Computed values

compound & theory & remark & result \\
\hline
Pm-3m ScPd3(111) on R-3m LiCoO2(0001) & r²SCAN+rVV10 & this method failed a lab check: work of separation & interface separation energy 1.48 J/m2 \\
Co3Si on amorphous HfSiO4 & r²SCAN with HSE06 band edges & a learned potential made the glass; doubtful & Schottky barrier Φ$_{p}$ 4.24 eV \\
crystalline MoWN$_{2}$ on top of a-ZrO$_{2}$ & r²SCAN with HSE06 band edges & a learned potential made the glass; doubtful & Schottky barrier Φ$_{p}$ 4.045 eV \\
Fe (110)/Cr$_{3}$C (010) interface & r²SCAN+rVV10 & - & interface separation energy 5.98 J/m2; minimum atom–atom distance between film and substrate 2.26 angstrom; work function of Fe minus that of Cr$_{3}$C 0.26 eV \\